Crystal & Case & Functional & Remark & Result \\
\hline
reaction AlI3* → AlI2* + I* on Al-terminated θ-CuAl2(001) precovered with 2.2 Me-amd per nm² & 1.83 nm² cell, Me-amd: N,N'-dimethylacetamidinate & rev-vdW-DF2 & the layer has a lower arrangement that the search missed; the layer rearranges into a higher form than its reference, and a lower one may exist & d(Al–I) at the transition state for the bond being cleaved 3.42 Å; imaginary frequency of the transition state (magnitude, rigid slab) 82 cm^-1; Q_ads^TS (Bader, net) -1.40 e; change in forward activation energy on including zero-point energy -0.01 eV \\
S diffusion along the coincidence interface of Cu(111) with Ru(0001) & matched at 13:12 surface cells, rotated by 16.1°, Ru strained by -2.7% and -2.7% & RPBE & the same calculation in r2SCAN missed its lab check; an idealized interface & segregation energy relative to the most stable site in bulk Cu (negative = favourable) -0.66 eV \\
substrate-free Hf0.5Zr0.5O2 film 5 cation layers thick, cut parallel to the (101) plane of the tetragonal P42/nmc crystal & 1 O replaced (2 F for each) per 45 Å² surface cell per side, layer-by-layer Hf/Zr ordering, indices of the 3.6 × 3.6 × 5.2 Å bulk cell & r²SCAN+rVV10 & not checked against measurements; the bare film is only metastable & energy of the exchange reaction between the bare film and HF, evolving H2O, per O replaced by 2 F (negative if exothermic) -2.627 eV; ionization potential change ΔI compared with the bare slab (bulk valence band top to vacuum level, both faces averaged) 0.78 eV \\
the gas-phase protolysis RhCl3 + CH3C(O)OH → Rh(CH3C(O)O)Cl2 + HCl & - & r²SCAN-D4//ωB97X-D3(BJ) & the same calculation in ωB97M-V missed its lab check on activation energies; a ground state's spin is unsure & activation enthalpy ΔH‡ at 298 K for the singlet pathway from isolated reactants -49.3 kJ mol⁻¹ \\
In-Ga-Zn oxide (amorphous, 2:1:3 metal atomic ratio) & O atom (bonded to 2 In and 2 Zn; 3.77 Å from the defect) at interstitial H (charge +1; as a hydroxyl; nearest metals Zn at 2.3 Å, Zn at 2.5 Å, Zn at 2.5 Å, Zn at 2.6 Å and Ga at 2.8 Å) & HSE06 on r²SCAN geometries & such values missed their lab check; a learned potential made the glass & ¹⁷O NMR quadrupolar coupling parameter C_Q 3.82 MHz \\
wurtzite AlN & vacancy–S complex (V_Al–S_N), charge +1, spin 3/2, about Cs symmetry, nucleus: Al with 4 N at 1.88 to 1.90 Å, 1.9 Å from the atom with the most spin, mean of 2 alike & DD-PBE0 on HSE06 geometries & the ground state is unsure & ²⁷Al nuclear quadrupole coupling constant (NQCC) 4.54 MHz; spin density integrated over the atom's Voronoi cell 0.003 electrons \\
NiSi(010) (Pnma, b < a and b < c) with 14.2 N atoms per nm² adsorbed on the clean surface & reaction NH3(g) → N(surface) + 3/2 H2(g), A = 1.13 nm² per surface cell & r²SCAN+rVV10 & not checked against measurements; a rebuilt layer, which a real surface needn't reach; the starting surface has a lower form & mean differential reaction energy over the range from zero to this coverage -0.03 eV \\
an extra Ni atom in amorphous Al3O3N & charge +3, mean over cells' lowest sites & DFT (r2SCAN) & a learned potential made the glass & net atomic charge of Ni from Bader analysis 1.23 e; spin moment of the whole cell (N↑ − N↓) 2 Bohr magnetons \\
step H2O* + I* → HI* + OH* on Mo(110) with a preadsorbed I coverage of 6.2 nm⁻² & lateral cell area: 1.12 nm² & harmonic transition-state theory on optB88-vdW//rev-vdW-DF2 & the same calculation in rev-vdW-DF2 missed its lab check on clean surfaces' barriers; the path may rise further; only an estimate, as no saddle converged & lg(k_f/s⁻¹) at 200 °C, site-normalised, unit coverages 1.3; lg(k_f/s⁻¹) at 300 °C, site-normalised, unit coverages 3.1; lg(k_f/s⁻¹) at 400 °C, site-normalised, unit coverages 4.4; log10 of the backward rate constant in site⁻¹ s⁻¹ at 300 °C and unit coverages 10.9 \\
gas-phase reaction between WOF4 and BCl3 yielding the addition product W(BCl2O)ClF4 & - & transition-state theory with Eckart tunneling on PBE0-D3(BJ)//ωB97X-D3(BJ) & not checked against measurements; may be far slower at low pressure & log10(k_∞/cm³ molecule⁻¹ s⁻¹) at 100 °C -22.1; log10(k_∞/cm³ molecule⁻¹ s⁻¹) at 200 °C -20.5; log10(k_∞/cm³ molecule⁻¹ s⁻¹) at 300 °C -19.4; log10(k_∞/cm³ molecule⁻¹ s⁻¹) at 400 °C -18.6 \\
gaseous SnMeCl3 & name: trichloro(methyl)tin & binary-encounter-Bethe (BEB) theory on G0W0 levels//ωB97X-D3(BJ) & this method missed its lab check & maximum of the total ionization cross section σ_ion(E) for electron collisions 16.7 Å² \\
MgO (rock salt) with 4 of Mg substituted by B plus 2 Mg-site vacancies in 16 formula units & most stable configuration found, fully relaxed cell, monoclinic Cm, pseudocubic a ≤ b ≤ c, monodomain, constant strain, T = 0 K & DFT-LDA & not checked against measurements; the rock-salt cell is partly reconstructed; r2SCAN+rVV10 misses the rise in permittivity seen in real (Be,Mg)O films & large-signal ε_r (E ∥ c, ±1 MV/cm) 7.64; electric-field-induced polarisation in the c direction at 1 MV/cm 0.59 μC cm⁻²; energy stored per unit volume in a 1 MV/cm field parallel to c 0.29 J/cm³ \\
V_Ge near the SiO2/Si0.25Ge0.75(001) interface (Si0.25Ge0.75 strain-relaxed) & 9.0 angstroms inside the Si0.25Ge0.75 from interface 2, at a site with 3 Ge and 1 Si bonds & HISS & one site in one model; one charge is only metastable; not converged with the cell's size; the same calculation in HSE06 missed its lab check & energy of the -3/-4 transition level relative to the valence-band edge of Si0.25Ge0.75 1.52 eV \\
Pd(111) clean surface & reaction SiH4 → SiH3* + H* (dissociative adsorption), lateral cell area of 1.05 nm² & r²SCAN+rVV10 & this method missed its lab check on barriers; no saddle was found; r2SCAN+rVV10's magnetism here may be an artefact & E_a from the start of the path 0.00 eV \\
interstitial O in the subsurface of Al-terminated NiAl(100) & 1.5 × 10¹⁴ O atoms/cm², most stable position in the 2.15–4.3 Å depth range & RPBE on rescaled rev-vdW-DF2 geometries & the same calculation in rev-vdW-DF2 missed its lab check on pure metals; the clean slab may be magnetic & absorption energy (O referenced to gas-phase H2O − H2, negative = exothermic) 1.66 eV \\
near-interfacial V_O in an amorphous HfO2/Al2O3 bilayer, both layers amorphous & interface 1, depth 3.0 Å into a-HfO2, 3 hafnium neighbors & HISS & one site in one model; not converged with the cell's size; a lower structure may be missing; the same calculation in HSE06 missed its lab check & E(+2/0) − E_V, with E_V of amorphous HfO2 4.64 eV \\
non-crystalline Ta3N5 & one He atom, at one cell's bottleneck, in a ring of 4 Ta and 4 N atoms, centred 1.84 Å from the nearest atom of the undisturbed glass, closest contact He to N 2.04 Å & r²SCAN+rVV10 & a learned potential made the glass; bonds of the glass change & jump length across the barrier 5.4 Å; largest net atomic displacement in the glass network on barrier crossing 0.2 Å; ΔE‡ for that one hop from the shallower to the deeper site (coarser settings) 0.90 eV; migration energy E_m for that individual jump from its deeper side, computed with coarser settings 1.36 eV \\
SiHF3(ads) → SiHF2(ads) + F(ads) on Si-terminated Mo5Si3(110) & - & RPBE//rev-vdW-DF2 & not checked against measurements & reaction energy with each species adsorbed separately -0.55 eV \\
Hf0.25Zr0.75O2:La (Pca2₁, 12.5% cation-site substitution, 3.12% of O sites vacant for charge balance) & fully relaxed, one Zr21Hf7La4O62 special quasirandom structure (SQS), single-domain, x_1 along the long axis and x_3 along P, with P referenced to fluorite & r²SCAN+rVV10 & not checked against measurements; the polar phase is strongly distorted & stiffness matrix element C44 68 GPa; stiffness matrix element C55 61 GPa; stiffness matrix element C66 78 GPa \\
the reaction HCOOH* → HCO* + OH* on Ru(0001) precovered with 1.9 (MeCp) per nm² & 1.59 nm² cell & harmonic transition-state theory on RPBE//rev-vdW-DF2 & an adsorbed state may be short-lived & log10 of the backward rate constant in site⁻¹ s⁻¹ at 300 °C and unit coverages 4.6 \\
α-cristobalite SiO2(101) with 4.9 single silanols per nm² & reaction Y-O-H* + Ti(OMe)4 → Y-O-Ti(OMe)3* + MeOH (next cycle's ligand exchange; following O-H* + YCp3 → O-Y(C5H5)2* + CpH and then O-Y(C5H5)2* + H2O → O-Y(C5H5)(OH)* + CpH and then O-Y(C5H5)(OH)* + H2O → O-Y(OH)2* + CpH; the grafted Y is bonded to three O and one OH of the surface), 1.63 nm² cell & HSE06-D3(BJ)//r²SCAN+rVV10 & a surface group had already gained or lost an atom, unlike in the equation; the reference surface relaxed to a lower form; the starting fragment isn't quite the equation's & computed initial band gap E_g of the thin slab with its surface states 6.47 eV; slab HOMO energy vs. vacuum before reaction -7.66 eV; slab LUMO energy relative to vacuum before the reaction step -1.19 eV; computed E_LUMO − E_HOMO of the thin slab in the TS configuration (surface states counted) 5.94 eV; computed thin-slab band gap with surface states for the product surface after any gaseous product has desorbed 6.22 eV; highest occupied level of the slab relative to the vacuum level after the reaction and removal of any gaseous product -7.56 eV \\
interstitial H near the interface of amorphous Al2O3 on β-Ga2O3(-201) & 4.2 Å into the amorphous Al2O3 from interface 2, bonded to 1 O at charge +1, bonded to 2 Al at charge -1 & DFT (r2SCAN) & one site in one model; a metastable level in HSE06; its depth differs with its charge; the same calculation in HSE06 missed its lab check & (0/-1) charge transition level above the VBM of β-Ga2O3 2.64 eV \\
interfacial Si dangling bond with two Si and one Ge neighbours at SiO2 on Si0.5Ge0.5(001) coherently strained to Si & 0.8 Å into the Si0.5Ge0.5 from interface 2, total charge +1, reaction: Si-H + H on an anion → bare Si + H2 & HISS & one path at one site in one model; the H2 is bound to the site; the same calculation in HSE06 missed its lab check & activated-complex energy relative to an isolated uncharged dangling bond, H2 in vacuum and a hole at the Si0.5Ge0.5 valence-band top 0.76 eV; FS energy vs. bare neutral DB, H2(g) and a hole at the Si0.5Ge0.5 VB edge 0.43 eV \\
amorphous indium gallium oxide with an atomic In:Ga ratio of 2:1 & In atom (bonded to 6 O; to 7 O without the defect; 2.41 Å from the defect) at an O vacancy (charge +2; the missing O was bonded to 4 In; nearest metals In at 2.1 Å, In at 2.2 Å, In at 2.4 Å, In at 2.7 Å and In at 3.2 Å) & DFT (r2SCAN) & not checked against measurements; a learned potential made the glass; without the cell's charged background, about 0.2 eV higher per unit of positive charge; with the core hole its sign may differ & In 1s binding energy shift in the initial-state approximation, relative to the In mean in the pristine film -0.09 eV; In 1s BE shift (initial state only, same atom, defective minus pristine) -0.06 eV \\